Calculated properties

Crystal; Symmetry; Case; Method; Remark; E_f [eV]
tetragonal Ba₂MgPd₄Sb₃; P-4m2, No. 115; neutral palladium antisite on the antimony site (Pd(Sb)) (4-fold site), 30-atom cell, from the pure elements; optB88-vdW; doubtful: it includes the strain energy of another functional's geometry; 1.41
WMo₂Se₃Te₃; -; neutral selenium antisite on the tellurium site (Se(Te)) (next to 2 Mo and 1 W) in a sheet, 27-atom cell, from the pure elements; r2SCAN; -; -0.75
rhombohedral BaLaTe₂; R3m, No. 160; neutral barium interstitial (Baᵢ), 28-atom cell, from the pure elements; r2SCAN; -; 2.07
Mg₂Al₂S₂Se₃; -; neutral selenium-site vacancy (V(Se)) (3-fold site) in a sheet, 36-atom cell, from the pure elements; LDA; doubtful: it includes the strain energy of another functional's geometry; 3.97
Ti2IrRh9; P4/mmm; neutral Ti-on-Ir antisite, 48-atom cell, from the pure elements; MS-PBEl; doubtful: it includes the strain energy of another functional's geometry; -2.93
rhombohedral Y₈CN₃; R-3m, No. 166; neutral yttrium interstitial (Yᵢ), 48-atom cell, from the pure elements; HSE06; doubtful: it includes the strain energy of another functional's geometry; 4.25
Ti3W5; C2/m; neutral C interstitial, 24-atom cell, Ti-rich; HSE06; doubtful: it includes the strain energy of another functional's geometry; -1.28
orthorhombic TiNbW₄N₆; Pmm2, No. 25; neutral titanium-site vacancy (V(Ti)), 48-atom cell, from the pure elements; HSE06; doubtful: it includes the strain energy of another functional's geometry; 1.81